First-principles data

We ran r²SCAN+D3(BJ) on a 2D sheet of Al$_2$Se$_5$ (C2/m) (4 layers) and found that its electron effective mass is 0.27 m_e.

We ran DFT (PBEsol) on NaLi$_3$H$_4$Se$_4$ (P2) and found that its electron effective mass is 0.36 m_e.

When Cd$_3$HgZn$_6$S$_{10}$ (Pm) is calculated with DFT-LDA, the electron effective mass is 0.13 m_e.

We ran LDA+U on a 2D sheet of LiCrBr$_4$ (P2/m) (2 layers) and found that its electron effective mass is 0.97 m_e.

When Ga$_2$Al$_3$P$_4$As (Imm2) is calculated with rSCAN (remark: doubtful), the electron effective mass is 0.37 m_e.

We ran DFT (r2SCAN) on TlHgInBrCl$_5$ (P1) and found that its electron effective mass is 0.86 m_e.

We ran mTASK on CdMg$_3$Te$_4$ (Pmm2) (remark: doubtful) and found that its electron effective mass is 0.33 m_e.

We ran AM05 on Sr4SeTe3 (Cmmm) (remark: doubtful) and found that its electron effective mass is 0.31 m_e.

When BPSe$_4$ (I$\bar{4}$) is calculated with DFT (PBEsol), the electron effective mass is 0.82 m_e.

When Ba$_3$CaTeSe$_3$ (Amm2) is calculated with HLE17 (remark: doubtful), the electron effective mass is 0.51 m_e.

When wurtzite-stannite Ag2ZnGeS4 is calculated with DFT (PBEsol), the electron effective mass is 0.13 m_e.

We ran DFT (PBEsol) on Sr2CdSb2 (Cmc21) and found that its electron effective mass is 0.26 m_e.

When AgSnInSe$_3$ (Cmcm) is calculated with HISS, the electron effective mass is 0.25 m_e.

We ran DFT (PBEsol) on LiAg$_3$Hg$_2$Si$_2$Se$_8$ (P1) (remark: doubtful: the gap is so narrow that the bands may be inverted) and found that its electron effective mass is 0.08 m_e.

When IrPTe (Pca2$_1$) is calculated with DFT-LDA, the electron effective mass is 0.60 m_e.

We ran r²SCAN+D3(BJ) on Sn$_3$S$_5$Se (Cm) (remark: doubtful) and found that its electron effective mass is 0.42 m_e.